DFT results

According to LDA, AlInScN<sub>3</sub> (P3m1) ([1-100] axis strained uniaxially by -3%) has an energy difference ΔE with respect to the unstrained lattice of 11.42 meV per atom and a tension-positive uniaxial stress of -11.72 GPa.
At the SevenNet-0 (machine-learned potential) level, C1b SnPtMn (biaxial ε<sub>∥</sub> = -2%, (111) plane) shows an energy difference ΔE with respect to the unstrained lattice of 5.172 meV per atom and a mean in-plane normal stress in the tension-positive convention of -2.038 GPa.
According to PET-MAD-S 1.6+D3(BJ) (machine-learned potential), KGe<sub>3</sub>P<sub>3</sub> (Pmc2<sub>1</sub>) (biaxial ε<sub>∥</sub> = -1.2%, (001) plane) has an energy difference ΔE with respect to the unstrained lattice of 1.638 meV per atom and a mean in-plane normal stress in the tension-positive convention of -0.921 GPa.
At the PBEsol level, Pd<sub>3</sub>Rb<sub>2</sub>Se<sub>4</sub> (Fddd) (+2% strain along [010], no Poisson relaxation) shows an energy difference ΔE with respect to the unstrained lattice of 1.318 meV per atom and a tension-positive uniaxial stress of 0.834 GPa.
At the PET-MAD-S 1.6 (machine-learned potential) level, Al<sub>4</sub>Ag<sub>2</sub>NbMo (Pmm2) (biaxial ε<sub>∥</sub> = -0.8%, (100) plane) shows an energy difference ΔE with respect to the unstrained lattice of 1.287 meV per atom and a mean in-plane normal stress in the tension-positive convention of -1.698 GPa.
At the rev-vdW-DF2 level, Pb<sub>2</sub>BaC<sub>2</sub>O<sub>6</sub>F<sub>2</sub> (R-3m) (-2.25% biaxial strain parallel to (10-10), zero out-of-plane strain) shows an energy difference ΔE with respect to the unstrained lattice of 6.868 meV per atom and a mean in-plane normal stress in the tension-positive convention of -3.202 GPa.
At the PET-OMat-S (machine-learned potential) level, TiSnPb<sub>2</sub>O<sub>6</sub> (Pmm2) (+4.5% shear deformation between [100] and [010]) shows an energy difference ΔE with respect to the unstrained lattice of 7.235 meV per atom and a τ of 3.462 GPa.
According to LAK, TiO<sub>2</sub> (P3<sub>2</sub>21) (biaxial ε<sub>∥</sub> = -0.8%, (0001) plane) has an energy difference ΔE with respect to the unstrained lattice of 0.621 meV per atom and a mean in-plane normal stress in the tension-positive convention of -0.559 GPa.